Simulation summary

| formula | symmetry | case | functional | remark | surface energy [J/m2] |
|---|---|---|---|---|---|
| CsCo2P2 | I4/mmm | (100) surface, 5.5 Å film | LDA | doubtful: it includes the strain energy of another functional's geometry | 1.4 |
| TiPt3 | I4/mmm | (100) surface, 9.7 Å film | PET-OMAD-S (machine-learned potential) | - | 2.4 |
| Cs2BaCd2O4 | C2/m | (010) surface, 7.9 Å film | r2SCAN+rVV10 | doubtful: it includes the strain energy of another functional's geometry | 0.6 |
| AcHO2 | P21 | (100) surface, 4.2 Å film | optB86b-vdW | doubtful: it includes the strain energy of another functional's geometry | 0.7 |
| (100) ZrInTe surface | I4/mmm, No. 139 | 8.0 Å thick film | r2SCAN+SOC | doubtful: it includes the strain energy of another functional's geometry | 1.0 |
| (10-11) Hf4C3 surface | R-3m, No. 166 | 11.3 Å thick film | r2SCAN | - | 3.4 |
| (100) Sn5Se5S surface | C2/m, No. 12 | 12.2 Å thick film | r2SCAN | - | 0.4 |
| (100) ordered In0.6Ga0.4As surface | C2, No. 5 | 18.7 Å thick film | MACE-MPA-0 (machine-learned potential) | - | 0.7 |
| (001) AgAl6 surface | I4/mmm, No. 139 | 13.7 Å thick film | r2SCAN+D4 | - | 1.4 |
| (010) BiAsS3 surface | Pnma, No. 62 | 3.8 Å thick film | HISS | doubtful: it includes the strain energy of another functional's geometry | 0.0 |
| (11-20) LaAlSi2 surface | P-3m1, No. 164 | 8.3 Å thick film | rev-vdW-DF2 | doubtful: it includes the strain energy of another functional's geometry | 1.1 |
| (11-20) Ba2Rh surface | P-3m1, No. 164 | 6.6 Å thick film | PET-MAD-S 1.6 (machine-learned potential) | - | 0.4 |
| (100) ordered Mg0.4Zn0.6S0.8Se0.2 surface | I-4m2, No. 119 | 3.9 Å thick film | PBEsol | - | 0.4 |
| (001) VMo11 surface | Immm, No. 71 | 6.6 Å thick film | PBEsol | - | 3.2 |
| (110) Fr2ScAgCl6 surface | Fm-3m, No. 225 | 14.7 Å thick film | r2SCAN+SOC | doubtful: it includes the strain energy of another functional's geometry | 0.2 |
| (100) ordered CdS0.6Se0.2Te0.2 surface | Imm2, No. 44 | 8.5 Å thick film | PBEsol | - | 0.3 |
| GaAlN2 | Pna21 | (010) surface, 15.7 Å film | r2SCAN | - | 2.3 |
| B2 ScPt | Pm-3m | (110) surface, 11.5 Å film | r2SCAN | - | 1.2 |
| CsFeGaF6 | P312 | (11-20) surface, 8.1 Å film | PBEsol | - | 0.3 |
| (100) Ag2AuVS4 surface | I-42m, No. 121 | 8.3 Å thick film | PBEsol | - | 0.3 |
| (001) MgCo4Ge6 surface | I-42m, No. 121 | 8.6 Å thick film | PBEsol | - | 1.6 |
| (110) Ge3C2 surface | Imm2, No. 44 | 4.9 Å thick film | SevenNet-l3i5 (machine-learned potential) | - | 1.3 |
| (001) Ag4Al3 surface | I4/mmm, No. 139 | 13.9 Å thick film | r2SCAN+D4 | doubtful: it includes the strain energy of another functional's geometry | 1.6 |
| CsKPdH2 | I4mm | (110) surface, 12.0 Å film | PBEsol | - | 0.2 |
| CaIr4Si2 | P42/mnm | (001) surface, 7.6 Å film | PBEsol | - | 2.4 |
| (110) La2AsSe surface | P4/mmm, No. 123 | 12.1 Å thick film | HSE06 | doubtful: it includes the strain energy of another functional's geometry | 0.5 |
| (100) Fe2Co5Ge surface | Pbam, No. 55 | 9.7 Å thick film | PBEsol | - | 2.7 |
| (100) SrO3 surface | Aea2, No. 41 | 11.7 Å thick film | PBEsol | - | 0.5 |
| (110) InTeS surface | Cmcm, No. 63 | 11.3 Å thick film | SevenNet-0 (machine-learned potential) | - | 0.3 |
| LaPdCuSn2 | P21/m | (010) surface, 11.1 Å film | HSE06 | doubtful: it includes the strain energy of another functional's geometry | 1.1 |
| (100) PdAu surface | Pmma, No. 51 | 9.3 Å thick film | optB88-vdW | doubtful: it includes the strain energy of another functional's geometry | 1.3 |
| (001) YCu4P2 surface | P42/mnm, No. 136 | 9.4 Å thick film | r2SCAN+SOC | doubtful: it includes the strain energy of another functional's geometry | 1.3 |